WC run on LaNiZnGe (R3m) finished: computed electronic band gap = 0.00 eV